With r2SCAN + spin-orbit coupling, we obtain for tetragonal La2Zr2O5S2 (space group No. 139) a valence-band split-off energy of 0.16 eV, a valence-band spin splitting of 0.00 meV, a valence-band spin-splitting strength αv of 0.00 eV Å, a CB spin splitting of 0.00 meV and a linear spin-splitting coefficient of the conduction band of 0.00 eV Å.

With r2SCAN + spin-orbit coupling, we obtain for monoclinic AgInTeS (space group No. 9) a valence-band split-off energy of 0.29 eV, a valence-band spin splitting of 15 meV, a valence-band spin-splitting strength αv of 0.75 eV Å, a CB spin splitting of 14 meV and a linear spin-splitting coefficient of the conduction band of 0.85 eV Å.

With r2SCAN + spin-orbit coupling, we obtain for hexagonal BaF2 (space group No. 189) a valence-band split-off energy of 0.15 eV, a valence-band spin splitting of 0.00 meV and a CB spin splitting of 0.00 meV.

With r2SCAN + spin-orbit coupling, we obtain for cubic NbMnFeSi (space group No. 216) a valence-band split-off energy of 0.049 eV, a valence-band spin splitting of 0.00 meV and a CB spin splitting of 0.00 meV.

With r2SCAN + spin-orbit coupling, we obtain for SrY2Te4 (space group P2/m) a valence-band split-off energy of 0.86 eV, a valence-band spin splitting of 0.00 meV, a valence-band spin-splitting strength αv of 0.00 eV Å, a CB spin splitting of 0.00 meV and a linear spin-splitting coefficient of the conduction band of 0.00 eV Å.

With r2SCAN + spin-orbit coupling, we obtain for cubic Sr2NiZrO6 (space group No. 225) a valence-band split-off energy of 0.019 eV, a valence-band spin splitting of 0.00 meV, a valence-band spin-splitting strength αv of 0.00 eV Å, a CB spin splitting of 0.00 meV and a linear spin-splitting coefficient of the conduction band of 0.00 eV Å.

Calculations on cubic CsPaSe3 (space group No. 221) with r2SCAN + spin-orbit coupling yield a valence-band split-off energy of 0.21 eV, a valence-band spin splitting of 0.00 meV, a valence-band spin-splitting strength αv of 0.00 eV Å, a CB spin splitting of 0.00 meV and a linear spin-splitting coefficient of the conduction band of 0.00 eV Å.

With r2SCAN + spin-orbit coupling, we obtain for cubic Lu2Sn2O7 (space group No. 227) a valence-band split-off energy of 0.024 eV, a valence-band spin splitting of 0.00 meV, a valence-band spin-splitting strength αv of 0.00 eV Å, a CB spin splitting of 0.00 meV and a linear spin-splitting coefficient of the conduction band of 0.00 eV Å.

With r2SCAN + spin-orbit coupling, we obtain for monoclinic MgBe2S3 (space group No. 9) a valence-band split-off energy of 0.088 eV, a valence-band spin splitting of 0.00 meV, a valence-band spin-splitting strength αv of 0.06 eV Å and a CB spin splitting of 0.00 meV.

With r2SCAN + spin-orbit coupling, we obtain for cubic ZnCo2Se4 (space group No. 227) a valence-band split-off energy of 0.47 eV, a valence-band spin splitting of 0.00 meV, a valence-band spin-splitting strength αv of 0.00 eV Å, a CB spin splitting of 0.00 meV and a linear spin-splitting coefficient of the conduction band of 0.00 eV Å.

Calculations on RbNa2TaSe4 (space group I-42m) with r2SCAN + spin-orbit coupling yield a valence-band split-off energy of 0.20 eV, a valence-band spin splitting of 8 meV, a valence-band spin-splitting strength αv of 0.16 eV Å, a CB spin splitting of 0.00 meV and a linear spin-splitting coefficient of the conduction band of 0.05 eV Å.

Calculations on SbH (space group C2/m) with r2SCAN + spin-orbit coupling yield a valence-band split-off energy of 0.74 eV, a valence-band spin splitting of 0.00 meV, a valence-band spin-splitting strength αv of 0.00 eV Å, a CB spin splitting of 0.00 meV and a linear spin-splitting coefficient of the conduction band of 0.00 eV Å.